Computed values

At the SevenNet-0 (machine-learned potential) level, RhCu2Ga (P4/mmm, no. 123) (+1% uniaxial strain parallel to [110]) shows a softest optical mode frequency at q = 0 (negative if unstable) of 104.9 cm^-1.
At the PBEsol level, Li2CuP (F-43m, no. 216) shows a softest optical mode frequency at q = 0 (negative if unstable) of 179.7 cm^-1.